Simulation summary

formula  case  method  remark  energy with respect to 0.833 rutile TiO<sub>2</sub> + 0.167 rutile GeO<sub>2</sub> [meV per formula unit]
rutile-type TiO<sub>2</sub>–GeO<sub>2</sub> superlattice with (100) interfaces  alternating layers 5 and 1 cation planes thick, mechanically free  DFT (LDA)  not checked against measurements  2.8